vdW-DF3-opt2 run on HfW2TiO8 (Imm2) finished: DOS within ~0.4 eV of EF = 0.421 states/eV per atom
PBEsol run on trigonal Mg₃Pd₄Al₂ (P3̄m1, trigonal), neutral Mg_Al center, 36-atom cell finished: DOS within ~0.4 eV of EF = 0.375 states/eV per atom
SOGGA run on tetragonal Sr₄SbAsBr₂ (I4̄m2, tetragonal) finished: bulk modulus B = 30 GPa
LDA run on Hf4Co7Ge6 (Im-3m), In substituting for Hf, 1 in 8 finished: DOS within ~0.4 eV of EF = 0.518 states/eV per atom
PBEsol run on monoclinic ordered Mg₀.₁₂₅Zn₀.₈₇₅O (C2, monoclinic), neutral V_Zn center (site 1 of 4), 32-atom cell (remark: doubtful: the moment doesn't fit the electron count, so bands are partly filled on this k-mesh) finished: net spin magnetic moment per cell = 1.687 Bohr magnetons, max. atomic spin moment ms = 0.241 Bohr magnetons
r2SCAN run on orthorhombic ZrTi₂SiO₈ (Cmmm, orthorhombic) finished: ΔHf = -3.2 eV per atom
r2SCAN run on orthorhombic Rb₂Cu₂HfTe₄ (C222, orthorhombic) finished: bulk modulus B = 25 GPa
optB88-vdW run on Na4AgCl5 (C2/m), Te substituting for Cl (site 2 of 3), 1 in 15 (remark: doubtful: it includes the strain energy of another functional's geometry) finished: ΔE_sub = 4.2 eV